Computed values

* BaCu9Si4 (I4/mcm): r2SCAN spectral reflectance R(λ) at 450 nm 54 %, spectral reflectance R(λ) at 550 nm 58 %, spectral reflectance R(λ) at 633 nm 55 %, spectral reflectance R(λ) at 650 nm 55 %
* Ti-Pt-Zn compound TiPtZn (P-3m1): r2SCAN spectral reflectance R(λ) at 450 nm 52 %, spectral reflectance R(λ) at 550 nm 57 %, spectral reflectance R(λ) at 633 nm 56 %, spectral reflectance R(λ) at 650 nm 56 %
* HfTi3Cu2 (P4mm): r2SCAN spectral reflectance R(λ) at 450 nm 58 %, spectral reflectance R(λ) at 550 nm 60 %, spectral reflectance R(λ) at 633 nm 60 %, spectral reflectance R(λ) at 650 nm 60 %
* cubic Laves phase ThRu2: r2SCAN spectral reflectance R(λ) at 450 nm 58 %, spectral reflectance R(λ) at 550 nm 59 %, spectral reflectance R(λ) at 633 nm 60 %, spectral reflectance R(λ) at 650 nm 60 %
* Sr-Ag-Sn compound Sr2Ag2Sn3 (Cmcm): r2SCAN spectral reflectance R(λ) at 450 nm 51 %, spectral reflectance R(λ) at 550 nm 51 %, spectral reflectance R(λ) at 633 nm 47 %, spectral reflectance R(λ) at 650 nm 45 %
* zirconium titanium silicide (Zr2Ti3Si4) (P21/c): r2SCAN spectral reflectance R(λ) at 450 nm 45 %, spectral reflectance R(λ) at 550 nm 49 %, spectral reflectance R(λ) at 633 nm 50 %, spectral reflectance R(λ) at 650 nm 49 %
* AgNiTe (F-43m): r2SCAN spectral reflectance R(λ) at 450 nm 53 %, spectral reflectance R(λ) at 550 nm 36 %, spectral reflectance R(λ) at 633 nm 26 %, spectral reflectance R(λ) at 650 nm 25 %
* La-Pd-Zn compound LaPd2Zn4 (P42/mnm): r2SCAN spectral reflectance R(λ) at 450 nm 53 %, spectral reflectance R(λ) at 550 nm 56 %, spectral reflectance R(λ) at 633 nm 59 %, spectral reflectance R(λ) at 650 nm 59 %
* Li-Au-Sn compound Li2AuSn2 (I41/amd): r2SCAN spectral reflectance R(λ) at 450 nm 43 %, spectral reflectance R(λ) at 550 nm 34 %, spectral reflectance R(λ) at 633 nm 35 %, spectral reflectance R(λ) at 650 nm 37 %
* Sr-Mg-Zn-Ga compound SrMgZn2Ga (Imm2): r2SCAN spectral reflectance R(λ) at 450 nm 58 %, spectral reflectance R(λ) at 550 nm 55 %, spectral reflectance R(λ) at 633 nm 58 %, spectral reflectance R(λ) at 650 nm 58 %
* HfRuGa (P-62m): r2SCAN spectral reflectance R(λ) at 450 nm 52 %, spectral reflectance R(λ) at 550 nm 49 %, spectral reflectance R(λ) at 633 nm 53 %, spectral reflectance R(λ) at 650 nm 53 %
* Sc-Ir-Cu compound Sc5IrCu4 (P4/mmm): r2SCAN spectral reflectance R(λ) at 450 nm 30 %, spectral reflectance R(λ) at 550 nm 38 %, spectral reflectance R(λ) at 633 nm 49 %, spectral reflectance R(λ) at 650 nm 51 %
* Ca3Pd2Pt7 (R-3m): r2SCAN spectral reflectance R(λ) at 450 nm 57 %, spectral reflectance R(λ) at 550 nm 65 %, spectral reflectance R(λ) at 633 nm 65 %, spectral reflectance R(λ) at 650 nm 65 %
* La-Ni compound La2Ni (P-62m): r2SCAN spectral reflectance R(λ) at 450 nm 54 %, spectral reflectance R(λ) at 550 nm 59 %, spectral reflectance R(λ) at 633 nm 56 %, spectral reflectance R(λ) at 650 nm 55 %
* ZrCuGa (Imm2): r2SCAN spectral reflectance R(λ) at 450 nm 41 %, spectral reflectance R(λ) at 550 nm 45 %, spectral reflectance R(λ) at 633 nm 49 %, spectral reflectance R(λ) at 650 nm 49 %
* Ni-Cu-Al compound NiCu2Al3 (P4/mmm): r2SCAN spectral reflectance R(λ) at 450 nm 64 %, spectral reflectance R(λ) at 550 nm 64 %, spectral reflectance R(λ) at 633 nm 65 %, spectral reflectance R(λ) at 650 nm 65 %
* Fe-Ni compound FeNi3 (Imm2): r2SCAN spectral reflectance R(λ) at 450 nm 61 %, spectral reflectance R(λ) at 550 nm 65 %, spectral reflectance R(λ) at 633 nm 66 %, spectral reflectance R(λ) at 650 nm 66 %
* Sc2Ag2Zn15 (R-3m): r2SCAN spectral reflectance R(λ) at 450 nm 57 %, spectral reflectance R(λ) at 550 nm 53 %, spectral reflectance R(λ) at 633 nm 54 %, spectral reflectance R(λ) at 650 nm 55 %
* yttrium iridium sulfide (Y6IrS5) (C2/m): r2SCAN spectral reflectance R(λ) at 450 nm 27 %, spectral reflectance R(λ) at 550 nm 31 %, spectral reflectance R(λ) at 633 nm 43 %, spectral reflectance R(λ) at 650 nm 42 %
* Sc-Pt compound ScPt2 (Pnma): r2SCAN spectral reflectance R(λ) at 450 nm 48 %, spectral reflectance R(λ) at 550 nm 52 %, spectral reflectance R(λ) at 633 nm 55 %, spectral reflectance R(λ) at 650 nm 56 %
* Sr5CaZn6 (Cmmm): r2SCAN spectral reflectance R(λ) at 450 nm 61 %, spectral reflectance R(λ) at 550 nm 62 %, spectral reflectance R(λ) at 633 nm 59 %, spectral reflectance R(λ) at 650 nm 58 %
* barium nickel silicide (BaNi3Si2) (P63/mmc): r2SCAN spectral reflectance R(λ) at 450 nm 39 %, spectral reflectance R(λ) at 550 nm 47 %, spectral reflectance R(λ) at 633 nm 53 %, spectral reflectance R(λ) at 650 nm 54 %
* potassium rhodium nitride (K2RhN2) (P-3m1): r2SCAN spectral reflectance R(λ) at 450 nm 49 %, spectral reflectance R(λ) at 550 nm 47 %, spectral reflectance R(λ) at 633 nm 47 %, spectral reflectance R(λ) at 650 nm 47 %
* Zr-Ta-Zn compound Zr2TaZn6 (P6/mmm): r2SCAN spectral reflectance R(λ) at 450 nm 45 %, spectral reflectance R(λ) at 550 nm 49 %, spectral reflectance R(λ) at 633 nm 54 %, spectral reflectance R(λ) at 650 nm 55 %
* scandium indium telluride (Sc3In2Te6) (C2/m): r2SCAN+rVV10 spectral reflectance R(λ) at 450 nm 43 %, spectral reflectance R(λ) at 550 nm 42 %, spectral reflectance R(λ) at 633 nm 40 %, spectral reflectance R(λ) at 650 nm 39 %
* yttrium scandium sulfide (YSc5S6) (C2/m): r2SCAN spectral reflectance R(λ) at 450 nm 24 %, spectral reflectance R(λ) at 550 nm 67 %, spectral reflectance R(λ) at 633 nm 79 %, spectral reflectance R(λ) at 650 nm 81 %
* gold gallium antimonide (AuGaSb) (P-1): r2SCAN spectral reflectance R(λ) at 450 nm 72 %, spectral reflectance R(λ) at 550 nm 73 %, spectral reflectance R(λ) at 633 nm 74 %, spectral reflectance R(λ) at 650 nm 74 %
* Sr-Ir-Ga-Sn compound SrIrGaSn (R3m): r2SCAN spectral reflectance R(λ) at 450 nm 47 %, spectral reflectance R(λ) at 550 nm 53 %, spectral reflectance R(λ) at 633 nm 61 %, spectral reflectance R(λ) at 650 nm 62 %
* A15 Mo3Ge (Pm-3n): r2SCAN spectral reflectance R(λ) at 450 nm 61 %, spectral reflectance R(λ) at 550 nm 58 %, spectral reflectance R(λ) at 633 nm 58 %, spectral reflectance R(λ) at 650 nm 58 %
* Hf-Ru-Al compound HfRu3Al2 (P4/mmm): r2SCAN spectral reflectance R(λ) at 450 nm 42 %, spectral reflectance R(λ) at 550 nm 39 %, spectral reflectance R(λ) at 633 nm 37 %, spectral reflectance R(λ) at 650 nm 36 %
* hafnium zirconium phosphide (HfZr2P) (Cmcm): r2SCAN spectral reflectance R(λ) at 450 nm 50 %, spectral reflectance R(λ) at 550 nm 54 %, spectral reflectance R(λ) at 633 nm 55 %, spectral reflectance R(λ) at 650 nm 56 %
* Rh-Cu compound Rh3Cu7 (C2/m): r2SCAN spectral reflectance R(λ) at 450 nm 60 %, spectral reflectance R(λ) at 550 nm 63 %, spectral reflectance R(λ) at 633 nm 66 %, spectral reflectance R(λ) at 650 nm 67 %